Hf2Zr2CoRuSi4 in Cm by MACE-MPA-0 (machine-learned potential) → polycrystalline shear wave velocity 3.305 km s⁻¹, Debye temperature from elastic constants 431.8 K
tetragonal Tl2CdGeS4 in I-42m by PBEsol → Debye temperature from elastic constants 164.5 K
V15Mn in Cmmm by PBEsol → DOS near E_F (about ±0.4 eV) 1.474 states/eV per atom
rhombohedral Zr2V3Cr in R-3m, Ta_V, 1 out of 12 by PBEsol → substitution energy 0.11 eV
Co in Fm-3m, (111) surface, 8.0 Å film by PBEsol → E_surf 2.41 J/m²; vs experimental value: Co (Fm-3m): mean surface energy = 2.282 J/m² (high temperature, near melting point)
monoclinic Ba3Au4Cu2 in C2/m by LDA → DOS near E_F (about ±0.2 eV) 0.388 states/eV per atom
monoclinic Co2Pt5Ni3 (1 0 0) in C2/m, 8.1 Å thin film by r²SCAN → total magnetic moment per atom 0.91 Bohr magnetons per atom
triclinic CdHg2SeO6 (1 0 0) in P-1, 11.9 Å thin film by WC → E_vac − E_CBM 5.58 eV
orthorhombic VFePt2 (1 0 0) in Pmmn, 6.4 Å thin film by r²SCAN (remark: doubtful) → total magnetic moment per atom 0.38 Bohr magnetons per atom
TaIr17Al54 in R3m by BLYP → DOS near E_F (about ±0.4 eV) 0.197 states/eV per atom
monoclinic SrOsO3 (0 0 1) in C2/m, 4.1 Å thin film by PBEsol → ionization potential 4.07 eV
LaIr2B2N in I4/mmm, P substituting for N, 1 in 5 by r2SCAN+D3(BJ)+SOC → DOS near E_F (about ±0.4 eV) 0.160 states/eV per atom
Ti3RhZn2 in P4mm by HSE06 → DOS near E_F (about ±0.2 eV) 0.412 states/eV per atom
Mg6PtGa2 in P31m, In substituting for Mg (13-fold site), 1 in 36 by optPBE-vdW → DOS near E_F (about ±0.4 eV) 0.357 states/eV per atom
Ti2GaN, (11-20)-cut slab, thickness ≈ 9 Å, indices referred to the ordered cell, Hf substituted for the outermost Ti by PBEsol → theoretical band-gap energy 0.00 eV
tetragonal Sr3SiO5 (tristrontium silicate) in P4/ncc, Re_Sr (6-fold site), 1 out of 12 by PBEsol → net spin magnetic moment per cell 5 μB